Computed values

WPd2Pt [I4/mmm, #139], +1.5% biaxial strain in the (001) plane; r²SCAN; lattice constant a 3.896 Å; lattice constant c 8.008 Å; density 16.16 g/cm³; mean distance to the nearest neighbour 2.755 Å; shortest distance from Pt to its first shell of neighbours 2.755 Å; longest distance from Pt to its first shell of neighbours 2.793 Å
Zr3S2Se2Te2 [P-3m1, #164], -1% biaxial strain in the (0001) plane; r2SCAN+D3(BJ); density of states within about 0.2 eV of the Fermi level 0.174 states/eV per atom; energy relative to the unstrained cell 1.998 meV/atom; mean in-plane stress, positive in tension -1.201 GPa
C22H12S4 [P-1], at 4 GPa; MS0; calculated band gap 1.67 eV
SnPtS4 [P-4m2, #115], +3% uniaxial strain along [001], other dimensions held; LDA; calculated band gap 1.26 eV